First-principles data

Q: What does r2SCAN with hybrid band edges give for the amorphous Si0.9Ba0.1O1.9/GaN heterojunction (remark: a learned potential made the glass)?
A: The valence band discontinuity ΔEv (positive if higher in GaN) is 1.448 eV.

Q: What does r2SCAN with hybrid band edges give for the amorphous Al0.9Hf0.1O1.55/GaN heterojunction (remark: a learned potential made the glass)?
A: The valence band discontinuity ΔEv (positive if higher in GaN) is 1.574 eV.